Calculated properties

When AgTlSe₂ (R3̄m, no. 166) (+2.4% (112̄0) biaxial strain, out-of-plane dimension fixed) is calculated with WC, the density of electronic states g(E) within roughly 0.2 eV on either side of the Fermi level is 0.689 states/eV per atom and the mean Fermi velocity ⟨v_F⟩ is 5.202 10⁵ m/s.
We ran PBEsol+SOC on CaPdSn (P4/nmm, no. 129) and found that its density of electronic states g(E) within roughly 0.2 eV on either side of the Fermi level is 0.634 states/eV per atom.
When CrAsSiO (P4/nmm) is calculated with PBEsol+SOC (remark: doubtful), the density of electronic states g(E) within roughly 0.2 eV on either side of the Fermi level is 0.288 states/eV per atom.
When YTi₃ (Cmcm, no. 63) is calculated with rev-vdW-DF2, the density of electronic states g(E) within roughly 0.2 eV on either side of the Fermi level is 1.067 states/eV per atom.
We ran SCAN on BAl₃Sb₄ (R3m, no. 160) and found that its density of electronic states g(E) within roughly 0.2 eV on either side of the Fermi level is 0.032 states/eV per atom.
We ran TM on InSn (C2/m, no. 12) and found that its density of electronic states g(E) within roughly 0.2 eV on either side of the Fermi level is 0.459 states/eV per atom and its mean Fermi velocity ⟨v_F⟩ is 13.56 10⁵ m/s.
When Mo₂IrZn (P4/mmm, no. 123) (at the lattice parameters of Fe₂IrZn) is calculated with DFT-LDA, the density of electronic states g(E) within roughly 0.2 eV on either side of the Fermi level is 0.728 states/eV per atom and the mean Fermi velocity ⟨v_F⟩ is 4.365 10⁵ m/s.
We ran optB88-vdW on HfV₅Sn₂ (P4̄m2, no. 115) and found that its density of electronic states g(E) within roughly 0.2 eV on either side of the Fermi level is 1.329 states/eV per atom.
We ran LAK on Co₅Pd (P3̄m1, no. 164) (P = 5 GPa) and found that its density of electronic states g(E) within roughly 0.2 eV on either side of the Fermi level is 0.681 states/eV per atom, its spin polarization near the Fermi level is -63.81 % and its maximum spin magnetic moment on a single atom is 2.015 μB.
We ran rVV10 on NaCl-type lanthanum monoxide (-3% equibiaxial strain in (001)) and found that its density of electronic states g(E) within roughly 0.2 eV on either side of the Fermi level is 0.517 states/eV per atom, its mean Fermi velocity ⟨v_F⟩ is 6.793 10⁵ m/s, its E_strain is 31.29 meV per atom and its ⟨σ_∥⟩ (tension positive) is -10.14 GPa.
When Zr₄InAl (P6̄m2, no. 187) is calculated with DFT-LDA, the density of electronic states g(E) within roughly 0.2 eV on either side of the Fermi level is 0.978 states/eV per atom.
When ScPt₂Ga (P6₃/mmc, no. 194) is calculated with DFT (r2SCAN), the density of electronic states g(E) within roughly 0.2 eV on either side of the Fermi level is 0.551 states/eV per atom.
We ran HSE12+SOC on TiHfCAs (P6₃mc, no. 186) and found that its density of electronic states g(E) within roughly 0.2 eV on either side of the Fermi level is 0.420 states/eV per atom.
When VNbW₂C₂ (Pm, no. 6) (at the lattice parameters of TaNbW₂C₂) is calculated with DFT (r2SCAN), the density of electronic states g(E) within roughly 0.2 eV on either side of the Fermi level is 0.453 states/eV per atom, the direction-averaged Drude plasma frequency is 4.996 eV and the direction-averaged resistivity scaling figure of merit (ρ_0λ) is 10.76 10⁻¹⁶ Ω m².
We ran rev-vdW-DF2 on V₂Cu (Fmmm, no. 69) (at the lattice parameters of V₂Pd) and found that its density of electronic states g(E) within roughly 0.2 eV on either side of the Fermi level is 1.027 states/eV per atom and its mean Fermi velocity ⟨v_F⟩ is 2.862 10⁵ m/s.
When Cu₂NbAs₂ (P3̄m1, no. 164) is calculated with r2SCAN+D3(BJ)+SOC, the density of electronic states g(E) within roughly 0.2 eV on either side of the Fermi level is 0.608 states/eV per atom.
We ran hybrid DFT (HSE06) on MnRuNiAl (F-43m) (+1.5% uniaxial strain along [001]) and found that its density of electronic states g(E) within roughly 0.2 eV on either side of the Fermi level is 0.352 states/eV per atom, its spin polarization near the Fermi level is 26.04 %, its maximum spin magnetic moment on a single atom is 3.995 μB, its E_strain is 1.700 meV per atom and its uniaxial stress σ (positive in tension) is 2.745 GPa.
We ran optB88-vdW on Ti4Al (I4/m) and found that its density of electronic states g(E) within roughly 0.2 eV on either side of the Fermi level is 1.359 states/eV per atom.
When CaTi2Cu3 (P4/mmm) (on the lattice of CaTi2Ir3) is calculated with hybrid DFT (HSE06), the density of electronic states g(E) within roughly 0.2 eV on either side of the Fermi level is 0.486 states/eV per atom, the spin polarization near the Fermi level is -14.47 % and the maximum spin magnetic moment on a single atom is 0.794 μB.
We ran hybrid DFT (HSE06) on TaRh₂ (Cmmm, no. 65) (+1.6% (001) biaxial strain, out-of-plane dimension fixed) and found that its density of electronic states g(E) within roughly 0.2 eV on either side of the Fermi level is 0.316 states/eV per atom, its E_strain is 14.07 meV per atom and its ⟨σ_∥⟩ (tension positive) is 9.176 GPa.
When Nb7Au (P4/mmm) (at 16 GPa) is calculated with DFT (PBEsol), the density of electronic states g(E) within roughly 0.2 eV on either side of the Fermi level is 0.825 states/eV per atom.
We ran DFT (PBEsol) on AlPtCu4 (F-43m) (on the lattice of MgPtCu4) and found that its density of electronic states g(E) within roughly 0.2 eV on either side of the Fermi level is 0.391 states/eV per atom, its direction-averaged Drude plasma frequency is 5.139 eV and its direction-averaged resistivity scaling figure of merit (ρ_0λ) is 11.89 10⁻¹⁶ Ω m².
When Ga₃AlN₂As₂ (Fmm2, no. 42) is calculated with r2SCAN+D3(BJ), the density of electronic states g(E) within roughly 0.2 eV on either side of the Fermi level is 0.127 states/eV per atom.
We ran hybrid DFT (HSE06) on Pb₃Te₄ (R3̄m, no. 166) and found that its density of electronic states g(E) within roughly 0.2 eV on either side of the Fermi level is 0.484 states/eV per atom.
When HfTi₂GaB (P4/mmm, no. 123) is calculated with BEEF-vdW, the density of electronic states g(E) within roughly 0.2 eV on either side of the Fermi level is 0.649 states/eV per atom, the G_Hill is 92.43 GPa, the Young's modulus (Voigt–Reuss–Hill average) is 223.4 GPa, the single-crystal elastic constant C11 is 296.2 GPa, the single-crystal elastic constant C12 is 46.16 GPa and the single-crystal elastic constant C13 is 36.36 GPa.
When Pt₃Zn (P6̄m2, no. 187) is calculated with HSEsol, the density of electronic states g(E) within roughly 0.2 eV on either side of the Fermi level is 0.622 states/eV per atom and the mean Fermi velocity ⟨v_F⟩ is 6.119 10⁵ m/s.
We ran hybrid DFT (HSE06) on Ca₂AuGa (Fm3̄m, no. 225) and found that its density of electronic states g(E) within roughly 0.2 eV on either side of the Fermi level is 0.468 states/eV per atom, its mean Fermi velocity ⟨v_F⟩ is 9.653 10⁵ m/s, its G_Hill is 22.82 GPa, its Young's modulus (Voigt–Reuss–Hill average) is 58.45 GPa, its single-crystal elastic constant C11 is 59.48 GPa and its single-crystal elastic constant C12 is 36.82 GPa.
When HfMoPtS₆ (P3m1, no. 156) is calculated with rVV10, the density of electronic states g(E) within roughly 0.2 eV on either side of the Fermi level is 0.206 states/eV per atom, the G_Hill is 30.28 GPa, the Young's modulus (Voigt–Reuss–Hill average) is 74.75 GPa, the single-crystal elastic constant C11 is 151.7 GPa, the single-crystal elastic constant C12 is 36.85 GPa and the single-crystal elastic constant C13 is 18.51 GPa.
When Tm2In (P63/mmc) is calculated with hybrid DFT (HSE06) (remark: doubtful: the cells may be in different spin or electronic states, so their differences needn't come from the stated change), the density of electronic states g(E) within roughly 0.2 eV on either side of the Fermi level is 0.184 states/eV per atom, the spin polarization near the Fermi level is -5.27 % and the maximum spin magnetic moment on a single atom is 1.980 μB.
We ran DFT (PBEsol) on VRuIrGa (F4̄3m, no. 216) and found that its density of electronic states g(E) within roughly 0.2 eV on either side of the Fermi level is 1.006 states/eV per atom, its mean Fermi velocity ⟨v_F⟩ is 1.609 10⁵ m/s, its spin polarization near the Fermi level is 76.54 %, its G_Hill is 74.88 GPa, its Young's modulus (Voigt–Reuss–Hill average) is 205.1 GPa and its single-crystal elastic constant C11 is 318.1 GPa.
When Ti₃Au₂Ga (P4/mmm, no. 123) (at the lattice parameters of Ti₃Pt₂Ga) is calculated with optB88-vdW, the density of electronic states g(E) within roughly 0.2 eV on either side of the Fermi level is 1.036 states/eV per atom.
When VNi₂Al₃ (P4/mmm, no. 123) is calculated with DFT (PBEsol), the density of electronic states g(E) within roughly 0.2 eV on either side of the Fermi level is 0.455 states/eV per atom, the G_Hill is 78.86 GPa, the Young's modulus (Voigt–Reuss–Hill average) is 204.0 GPa, the single-crystal elastic constant C11 is 259.1 GPa, the single-crystal elastic constant C12 is 95.97 GPa and the single-crystal elastic constant C13 is 145.9 GPa.